| formula | space group | system | functional | remark | result |
|---|---|---|---|---|---|
| lithium praseodymium oxide (LiPrO2) | P2_1/c | Li_i center | HSE06 | further charges may be stable; 4f levels left out | donor level (0/1+) above Ev 4.59 eV; donor level (0/1+) below Ec 0.37 eV |
| Al4 Ge1 O8 | C2/m | Ge_Al center, Wyckoff site 4i, x = 0.24, y = 0, z = 0.64 | r2SCAN with HSE06 band edges | - | zero-phonon line energy E_ZPL for capture of a hole by the defect with charge -1 4.86 eV; reorganisation energy λ for hole capture by a centre of charge -1 1.44 eV; average phonon energy ⟨ħω⟩ for hole trapping at a defect of charge -1 74 meV; lower limit of the Huang-Rhys parameter for hole capture at q = -1 19.5; classical activation energy for non-radiative capture of a hole by the defect with charge -1 2.04 eV; PL peak position for radiative hole capture by the -1 charge state 3.42 eV |
| La1 P1 S4 | I4_1/acd | Hf_La center, 8a site at (0, 0.25, 0.38) | r2SCAN+rVV10 with HSE06 band edges | further charges may be stable | PL band width W(300 K) for hole capture by the -1 state 0.55 eV |
| Ba1 Cu1 Fe1 Lu1 O5 (103) surface | P4mm | terminated by a half-occupied layer of O over Ba, O and Fe, from the bulk band edges | r2SCAN+U | - | ionization potential (IP) 4.8 eV |
| O3 Pd1 Se1 | C2/m | O_i center | r2SCAN+rVV10 with HSE06 band edges | further charges may be stable | unpaired electron count at charge +1 1; unpaired electron count at charge 0 0.00; unpaired electron count at charge -1 1 |
| I1 La1 O9 V2 | Pbcm | F_O center, Wyckoff 4d, x = 0.48, y = 1.0, z = 0.25 | r2SCAN with HSE06 band edges | - | donor level (0/1+) above Ev 3.00 eV; donor level (0/1+) below Ec 0.95 eV; acceptor level (1-/0) above Ev 3.09 eV; acceptor level (1-/0) below Ec 0.86 eV |
| strontium tin oxide (Sr2SnO4) | Cmce | Cl_O center, crystallographic site 8f, atomic coordinates (0, 0.16, 0.05) | r2SCAN with HSE06 band edges | - | unpaired electron count at charge +1 0.00; unpaired electron count at charge 0 1; unpaired electron count at charge -1 0.00 |
| zincblende MgTe | - | Pr_Mg center | r2SCAN+rVV10 with HSE06 band edges | further charges may be stable | zero-phonon line energy E_ZPL for capture of a hole by the defect with charge 0 2.48 eV; reorganisation energy λ for hole capture by a centre of charge 0 0.20 eV; average phonon energy ⟨ħω⟩ for hole trapping at a defect of charge 0 31 meV; lower limit of the Huang-Rhys parameter for hole capture at q = 0 6.3; classical activation energy for non-radiative capture of a hole by the defect with charge 0 6.63 eV; PL peak position for radiative hole capture by the 0 charge state 2.29 eV |
| perovskite GdTiO3 (100) surface | - | terminated by 2 O over Gd | r2SCAN | - | scalar surface stress ½ Tr f (positive if tensile) 1.4 N/m |
| Ga0.633B0.367N | P63mc | random alloy | r2SCAN | The cell didn't keep the structure that is given, since its atoms lie 0.28 Å (rms) from their sites, so its values are those of a distorted form | formation energy from the elements -0.7 eV/atom |
| Au1 P1 Si1 (11-20) surface | R3m | terminated by Au1 P1 Si1 over Au1 P1 Si1 | r2SCAN | - | energy of occupied surface states above the valence band maximum 0.20 eV; scalar surface stress ½ Tr f (positive if tensile) 0.1 N/m |
| ordered Hf0.5Ti0.5O2 | P-1 | Cl_O center, Wyckoff site 2i, x = 0.22, y = 0.08, z = 0.88 | HSE06 | - | zero-phonon line energy E_ZPL for capture of a hole by the defect with charge 0 3.84 eV; reorganisation energy λ for hole capture by a centre of charge 0 0.88 eV; average phonon energy ⟨ħω⟩ for hole trapping at a defect of charge 0 78 meV; lower limit of the Huang-Rhys parameter for hole capture at q = 0 11.2; classical activation energy for non-radiative capture of a hole by the defect with charge 0 2.49 eV; PL peak position for radiative hole capture by the 0 charge state 2.96 eV |